1. Co1 Ti2 Zn1 [P4/mmm]: r²SCAN+rVV10 theoretical band gap E_g 0.00 eV
2. Ge1 O1 Sr3 [Imma], Ge-site Si, on 1 of 8 sublattice sites: LDA (remark: doubtful: it includes the strain energy of another functional's geometry) ΔE_sub 0.53 eV
3. Co5 Cu10 Ni1 [Amm2]: r²SCAN ΔH_f 0.14 eV atom⁻¹
4. ordered Sn0.25Ge0.75Se2 [C2]: GGA-PBEsol (remark: doubtful) ε_s 12.2
5. TaIr2 [Cmmm], (010) surface, 12.0 Å film: GGA-PBEsol γ_surf 3.35 J m⁻²
6. ordered Ba0.5Sr1.5CuSi2O7 [Cm]: r²SCAN (remark: doubtful) m_e* 2.29 m₀
7. Ca1 H4 K1 Rb1(100) surface [I4mm], 4.4-Å-thick slab: LDA EA 1.07 eV
8. Ca2 Ga3 Ru1(10-10) surface [P63/mmc], 14.2-Å-thick slab: r²SCAN average nearest-neighbor distance 2.760 angstrom, extent of the slab's atomic coordinates along the surface normal 12.72 angstrom, shortest interatomic distance 2.577 angstrom
9. Al1 Mo1 Ru2 [P4/mmm]: r²SCAN unit cell dimension a 2.976 angstrom, c 6.278 angstrom, ρ 9.707 g/cc, average nearest-neighbor distance 2.605 angstrom, shortest interatomic distance 2.584 angstrom
10. Pt1 Se1 Te1 [P3m1], Pt-site Fe (site 2 of 4), x_Fe = 25%: optB88-vdW N(E) within ~0.4 eV of E_F 0.592 states/eV per atom, spin polarisation in the vicinity of the Fermi level -20.28 %, total magnetization of the cell 2.502 μ_B, largest local spin magnetic moment μ_spin 2.403 μ_B
11. Co1 Zn1 Zr2 [P4/mmm], Zr-site Ti, on 1 of 16 sublattice sites: GGA-PBEsol N(E) within ~0.4 eV of E_F 0.797 states/eV per atom, total magnetization of the cell 0.000 μ_B, largest local spin magnetic moment μ_spin 0.883 μ_B
12. ordered ZnGa1.5Al1.5 [C2/m]: HSE N(E) within ~0.4 eV of E_F 0.294 states/eV per atom
13. N7 Nb4 Ta3 [I4/mmm], Nb-site Bi (site 1 of 2), x_Bi = 25%: GGA-PBEsol N(E) within ~0.4 eV of E_F 0.401 states/eV per atom
14. Al1 In1 N3 Sc1 [P2/m], neutral In vacancy (site 2 of 2), relative to the pure elements, supercell of 48 atoms: MACE-MPA-0 (machine-learned potential) E_form 1.68 eV
15. As1 Co1 Ni1(110) surface [F-43m], 7.6-Å-thick slab: r²SCAN WF 4.75 eV
16. Al2 Fe1 Ta6 [P-62m]: GGA-PBEsol N(E) within ~0.4 eV of E_F 0.663 states/eV per atom
17. Co1 La6 Pt1 Rh2 [R3], Rh-site Ag (next to 1 Co and 6 La), on 1 of 8 sublattice sites: LDA (remark: doubtful: it includes the strain energy of another functional's geometry) ΔE_sub 1.53 eV
18. Pb1 S2 Sn1, (10-10)-oriented film, t_film ≈ 8 Å, surface ∥ parent {211}_cubic, outermost Pb → Zn: r²SCAN EA 4.10 eV
19. Co2CuAl2 [I4/mmm], (110) surface, 4.0 Å film: GGA-PBEsol (remark: doubtful) N(E) within ~0.2 eV of E_F 0.783 states/eV per atom
20. N2 O1 Sn1 Ti4 [P-6m2]: GGA-PBEsol bulk modulus B 192 GPa
21. Ag1 Cu4 Ti1 [F-43m], neutral antisite Ag on the Cu sublattice, relative to the pure elements, supercell of 24 atoms: r²SCAN+SOC E_form 0.85 eV
22. ordered Ga0.4Al0.6N [R3m], neutral N interstitial, relative to the pure elements, supercell of 40 atoms: HSE (remark: doubtful: it includes the strain energy of another functional's geometry) E_form 4.88 eV
23. Al1 H6 Na1 Rb2 [Fm-3m], neutral H interstitial, relative to the pure elements, supercell of 40 atoms: r²SCAN+D3(BJ) E_form 2.00 eV
24. Bi1 P1 Sr2 Zn1 [P21/m]: SevenNet-0+D3(BJ) (machine-learned potential) lowest optical phonon frequency at Γ (imaginary shown as negative) 30.98 cm⁻¹
25. Ba1 Cd1 O1 Se1 [P63mc], neutral Cd interstitial, 32-atom simulation cell: HSE max. displacement of host atoms 0.244 angstrom
26. Hf3N4 [C2/m], (001) surface, 16.2 Å film: PET-MAD-S 1.6 (machine-learned potential) γ_surf 1.56 J m⁻²
27. Ge1 O6 Sc1 Ta1(100) surface [P42nm], 9.3-Å-thick slab: rVV10 theoretical lowest direct bandgap 2.646 eV
28. Co3 Zn1 [P-6m2]: GGA-PBEsol N(E) within ~0.2 eV of E_F 0.970 states/eV per atom, mean Fermi velocity ⟨v_F⟩ 2.589 10⁵ m/s, spin polarisation in the vicinity of the Fermi level -49.91 %, largest local spin magnetic moment μ_spin 1.571 μ_B
29. Cd5OS4 [I-4m2], (100) surface, 8.1 Å film: LDA (remark: doubtful: the cells may differ in a second way, such as a distortion that only some of them made, so their differences needn't come from the stated change) theoretical band gap E_g 1.08 eV
30. Ag5 Au1 Mn2 Pd3 [Cm]: HSE (remark: doubtful: it includes the strain energy of another functional's geometry) ΔH_f -0.22 eV atom⁻¹
31. Al2 In1 N2 P1 [Cm], N-site As (site 3 of 4), on 1 of 12 sublattice sites: r²SCAN unit cell dimension a 12.92 angstrom, cell length b 3.548 angstrom, c 8.394 angstrom, ⟨d_NN⟩ (dopant site, 4-fold coordination) 2.410 angstrom, per-atom volume change ΔV/V_0 4.303 %
32. Mg5 O6 Zn1 [P-3m1], Zn-site In, on 1 of 4 sublattice sites: HSE ΔE_sub 2.89 eV